We ran r²SCAN on a freestanding [100]-oriented nanowire, 0.81 nm in diameter, of iridium monosilicide in Pnma (longitudinal transport at 300 K, one 20-atom Ir$_{10}$Si$_{10}$ unit per period) (remark: not checked against measurements; partly reconstructed from the ideal cut; gapped, so only thermal carriers conduct and the value is very unsure) and found that its Sharvin conductance is 0.596 G₀, its Sharvin conductance per unit cross section G$_{Sh}$/A is 0.0904 ×10¹⁵ S/m², its specific ballistic conductance (G/A) divided by its bulk value is 0.480 and its ratio of electrical conductivity to that of the bulk for a common constant relaxation time is 0.371.
We ran LAK on r2SCAN geometries on InSb (F-43m) at a substitutional Sn doping level of 9.0×10²⁰ cm⁻³ (In-site dopant fraction x = 6.25%) (regular array of uncharged dopant atoms, r2SCAN+rVV10-optimized cell of the undoped host, spin-orbit effects omitted) (remark: not checked against measurements; the mass is rough, as the band is strongly mixed) and found that its folding-corrected band slope dE/dk at the Fermi surface relative to the undoped band's is 1.
We ran r2SCAN+rVV10 on CO$_{2}$ adsorbed on H-terminated Ge(100)-(2×1) with one H per dimer atom (coverage 0.78 × 10¹⁴ cm⁻², molecular state) and found that its shortest nonbonded O···Ge distance between adsorbate O and surface Ge is 3.46 Å and its largest adsorption-induced change in C-O bond length is 0.002 Å.
When Ru(CH$_{2}$CHCHCH$_{2}$)(CO)$_{3}$(a) → Ru(CH$_{2}$CHCHCH$_{2}$)(CO)$_{2}$(a) + CO(a) on the ruthenium (0001) surface is calculated with RPBE//rev-vdW-DF2 (remark: a ligand is bound by another atom than usual), the E$_{a}$ from the adsorbed reactant is 0.67 eV.